Ge2Se3 (space group P2_1/c) by HSE06 with spin-orbit coupling => HSE06+SOC band gap 1.40 eV, E_inv (HSE06, negative for inverted bands) 1.75 eV, topological gap (HSE06) 0.00 eV
Hf4C3N (space group R-3m) by r2SCAN => B_0 252 GPa
Li5PSe4Cl2 (space group Cm) by rev-vdW-DF2 => mass per unit volume 2.83 g/cc, energy above the lowest-energy combination of other phases 19 meV/atom
CsNdCdTe3 (space group Cmcm), (130) facet by r2SCAN+rVV10 => surface energy γ 0.37 J m-2
Pb2Ti3O8 (space group Cm) by r2SCAN => ion-clamped dielectric constant (r²SCAN) 6.36
ScVO3 (space group Pnma) by r2SCAN+U => B_0 202 GPa
Cu2CdSiSe4 (space group Pmn21) by DD-RSH-CAM with spin-orbit coupling => theoretical energy gap 2.10 eV
V8Sn (space group I4/mmm) by r2SCAN+rVV10 => cell volume per atom 14.1 Å³ per atom
La3GaO6 (space group Cmc21) by r2SCAN => ion-clamped dielectric constant (r²SCAN) 4.02
AlSiTe (space group R-3m) by Meep, on r2SCAN with the gap of HSE06 => wire-grid polarisation extinction ratio for 193 nm light 18.3 dB, 193 nm transmittance as a wire-grid polarizer 37 %
HgZn3Te4 (space group Pmn2_1) by r2SCAN => ΔE_f -0.47 eV/atom
Zn3BeS4 (space group I-42m), temperature: 300 by r2SCAN => largest eigenvalue of κ_lat (r2SCAN, phonon BTE, T = 300 K) 19.53 W m-1 K-1, direction-averaged phonon thermal conductivity of the isotopically pure crystal at 300 K from the Boltzmann transport equation with r2SCAN 19.97 W m-1 K-1, four-phonon scattering rate of heat-carrying phonons normalized to their total rate at 300 K (Boltzmann equation, r2SCAN functional) 10.0 %, phonon mean free path at 50% cumulative lattice thermal conductivity at 300 K (BTE, r2SCAN) 245.2 nm, r2SCAN phonon thermal conductivity in the a direction at 300 K from Boltzmann transport theory 18.39 W m-1 K-1, κ_L along b at 300 K (r2SCAN, phonon BTE) 18.39 W m-1 K-1
C15 CaPt2 (space group Fd-3m) by r2SCAN => ΔE_f -1.02 eV/atom
MgSnAsP (space group I212121), (001) surface by r2SCAN+rVV10 => surface energy γ 0.88 J m-2
Co3PdO6 (space group P2/m) by r2SCAN => net magnetization 0.10 Bohr magnetons per atom
Hf6RuBi2 (space group P-62m), gap: HSE06 by Meep, on r2SCAN => mask's best-focus shift between two pitches 7.5 nm, photomask dense-line image contrast 93.8 %
SrPtZn (space group Pnma), (210) facet by r2SCAN => surface energy γ 0.77 J m-2
Nd2ZnSi3 (space group Imm2) by r2SCAN => mass per unit volume 5.88 g/cc, energy above the lowest-energy combination of other phases -19 meV/atom, density of states at the Fermi level 0.17 per eV per atom
MgZrN2 (space group I4_1/amd) by AMSET without the carriers' screening of phonons (r2SCAN's bands fitted to HSE06's, with spin-orbit coupling) => μ_p at 900 K from AMSET 9 cm²/(V s), peak thermoelectric power factor (PF) for holes calculated with AMSET at 900 K 16.1 μW/(cm K²), Seebeck coefficient calculated with AMSET at 900 K and a hole concentration of 10¹⁹ cm⁻³ 454 uV/K, dimensionless figure of merit at 900 K, optimized over hole concentration, for an assumed phonon thermal conductivity 0.73, hole mobility μ_h at 900 K along the second-highest-mobility axis (AMSET) 9 cm²/(V s), hole POP scattering rate at 900 K (undoped crystal) 256.8 per ps
SrSnS3 (space group Pnma) by a photodiode's simulation (drift-diffusion, with HSE06's gap and AMSET on r2SCAN's bands) => bandwidth-efficiency product 0.00 GHz, quantum efficiency at a wavelength of 670 nm 0.00 %
SnV2O6 (space group P-31m) by r2SCAN => mass per unit volume 5.62 g/cc, energy above the lowest-energy combination of other phases 52 meV/atom, E_coh 5.62 eV/atom, density of states at the Fermi level 0.05 per eV per atom
BaSe2S (space group P2_1) by r2SCAN+rVV10 => modulus of rigidity 25 GPa, Young's modulus 62 GPa
In2AlAs3 (space group I-4m2) by Boltzmann equation in the hybrid HSE06 => κ_C/(κ_P + κ_C) at 300 K (phonon BTE, HSE06) 0.40 %, lattice thermal conductivity anisotropy ratio κ_max/κ_min at 300 K (BTE, HSE06) 1.54, lattice contribution to the thermal conductivity at 300 K, minimized over direction (Boltzmann equation, HSE06 hybrid functional) 14.67 W m-1 K-1, HSE06-BTE average phonon linewidth normalized by frequency at 300 K 0.60 %, average lattice thermal conductivity at 300 K (HSE06) 20.0 W m-1 K-1
pseudowollastonite-type BaGeO3 (space group C2/c) by r2SCANh => theoretical direct gap E_g^dir 5.25 eV, mass per unit volume 4.71 g/cc, energy above the lowest-energy combination of other phases -34 meV/atom [expt.: BaGeO3 (hexagonal): density = 4.73 g/cm³]
stishovite (silica) (space group P4_2/mnm) by harmonic phonons in HSE06 (as a correction to r2SCAN's) => ⟨ω_ph⟩ (HSE06) 591 1/cm, vibrational zero-point energy (ZPE) with the HSE06 hybrid functional 110.0 meV/atom, wavenumber of the softest cell-doubling phonon with the HSE06 hybrid functional (negative when imaginary) 247 1/cm, highest HSE06 phonon frequency 1069 1/cm, per-axis RMS thermal displacement of O atoms at 0 K from HSE06 0.0444 angstrom, ⟨F⟩_O (HSE06) 406 N/m
MgZnPtO4 (space group P4_122), (001) facet by r2SCAN => surface energy γ 1.66 J m-2
half-Heusler YPdSb (space group F-43m), wavelength: 580, thickness: 600, diameter: 10, bias: 0.5, gap: HSE06, bands: semilocal, shift: 0.11 by AMSET (on r2SCAN's bands) (remark: with an input set by hand) => μ_n (photodiode) 199.2 cm²/(V s), mobility μ_p of holes in the photodiode material 868.7 cm²/(V s)
LaYMn4Si4 (space group P4/mmm), (103) facet by r2SCAN => vacuum work function 3.74 eV
Li3Mg4Ni (space group P4/mmm) by r2SCAN => ΔE_f -0.05 eV/atom
SrZn2O3 (space group Cmc2_1), bands: hse06, direction: fastest, kelvin: 300, field: 100, length: 50 by ensemble Monte Carlo (on r2SCAN's valleys corrected by HSE06) => mean electron velocity over the first 50 nm of travel (E = 100 kV/cm) 0.93 10⁷ cm/s, MC-simulated electron mobility μ_n along the applied field 160 cm²/(V s)
Bi2In4Se9 (space group P-3c1) by Boltzmann equation in r2SCAN => coherence fraction κ_C/(κ_P + κ_C) at 300 K from r2SCAN BTE calculations 35.09 %, κ_L,max/κ_L,min at 300 K (r2SCAN, BTE) 1.26, lattice thermal conductivity along the least conductive direction at 300 K (BTE, r2SCAN) 0.87 W m-1 K-1, mean relative phonon linewidth at 300 K (BTE, r2SCAN) 5.09 %, BTE-calculated mean phonon thermal conductivity κ_ph at 300 K using the r²SCAN functional 0.94 W m-1 K-1
CuIn5Te8 (space group C2), (112) surface by r2SCAN+rVV10 (remark: may be polar) => surface energy γ 0.54 J m-2